Calculated properties

Mg5SeTe4 (#119), -2% biaxial strain in the (001) plane; PBEsol+D3; mean atomic volume: 31 Å3/atom
InZrAg intermetallic (#194); r²SCAN; formation enthalpy: -0.2 eV/atom
Ag2CdGeTe2Se2 (#5), -0.75% biaxial strain in the (100) plane; TASK; calculated band-gap energy: 0.7 eV
LuSc3Zn2In2 (I4mm); r²SCAN; formation enthalpy: -0.5 eV/atom
AlB3P4 (#8), -0.8% biaxial strain in the (010) plane; WC; calculated E_g^dir: 0.740 eV
Bi2SiO5 (Cmc21); r²SCAN; mean atomic volume: 14 Å3/atom
CrGeF6 (#148); HISS; magnetization M: 0.5 Bohr magnetons per atom
barium nickel tin antimonide (BaNiSnSb) (#63); PBEsol+DMFT; calculated band-gap energy: 0.0 eV
scandium nitride (Sc2N) (#164); r²SCAN (remark: without LO-TO splitting); highest optical phonon frequency at Γ: 452 1/cm
In7P2As5 (#160); HSE06; calculated band-gap energy: 0.6 eV
BiCuSeTe (#166); GW (G₀W₀@r2SCAN); calculated E_g^dir: 0.711 eV
TiNiAl4 intermetallic (#38); HSE06 (remark: doubtful: it includes the strain energy of another functional's geometry); formation enthalpy: -0.4 eV/atom
YGa3Al2 (P-3m1); r²SCAN; basal-plane resistivity due to electron-phonon scattering at 300 K: 11.85 μΩ·cm; c-axis resistivity due to electron-phonon scattering at 300 K: 24.24 μΩ·cm; electron-phonon coupling strength λ: 0.299; electron mean free path at 300 K: 16.55 nm
La2AsSe (#166); r²SCAN; basal-plane resistivity due to electron-phonon scattering at 300 K: 19.39 μΩ·cm; c-axis resistivity due to electron-phonon scattering at 300 K: 19.70 μΩ·cm; electron-phonon coupling strength λ: 0.251; electron mean free path at 300 K: 10.08 nm
sodium palladium oxide (Na2Pd3O4) (#71); PBEsol (remark: without LO-TO splitting); highest optical phonon frequency at Γ: 567 1/cm
Nb3CoAl3Ga2 intermetallic (#189), on the lattice of Nb3CoAl3Si2; HSE06; density of states within about 0.2 eV of the Fermi energy: 0.327 states/eV per atom; spin polarization near the Fermi level: -19.56 %; maximum local spin moment: 1.297 μ_B
CaVO2H (#123); SevenNet-l3i5 (machine-learned potential) (remark: not the ground state; doubtful: it relaxed to a cell whose proportions differ from the given one's by over 8%); Voigt–Reuss–Hill shear modulus: 38.25 GPa; Young's modulus E in the Hill approximation: 106.1 GPa; elastic constant C11: 243.7 GPa; elastic constant C12: 200.8 GPa; elastic constant C13: 89.16 GPa; elastic constant C33: 209.8 GPa
Mn2CoAl (F-43m); r²SCAN (remark: without LO-TO splitting); highest optical phonon frequency at Γ: 338 1/cm
MnGa (Cmcm); vdW-DF-cx; magnetization M: 1.2 Bohr magnetons per atom
titanium molybdenum silicide (TiMoSi2) (#25); PET-MAD-S 1.6 (machine-learned potential); Voigt–Reuss–Hill shear modulus: 81.13 GPa; Young's modulus E in the Hill approximation: 208.5 GPa; Poisson's ratio (Voigt–Reuss–Hill average): 0.285; polycrystalline longitudinal elastic wave velocity v_l: 6.868 km s⁻¹; polycrystalline transverse sound velocity: 3.766 km s⁻¹; elastic Debye temperature θ_D: 512.5 K
hafnium titanium tungsten carbide (HfTiWC2) (#160); SevenNet-0 (machine-learned potential); bulk modulus B_0: 268 GPa
Be2Zn3CdSe4Te2 (#1); r²SCAN (remark: doubtful); direction-averaged hole mass m_h (harmonic mean): 0.316 m_e
Hg3SeTe2 (I-4m2); r²SCAN; cell length a: 4.578 Å; unit-cell parameter c: 19.17 Å; theoretical density: 7.737 g/cm3; mean nearest-neighbor separation: 2.773 Å; shortest bond length from Te to its first coordination sphere: 2.828 Å; maximum distance from Te to its first-shell neighbors: 2.834 Å
Ti3CoIr2Al6 intermetallic (#65), at 5 GPa; OFR2; density of states within about 0.4 eV of the Fermi energy: 0.631 states/eV per atom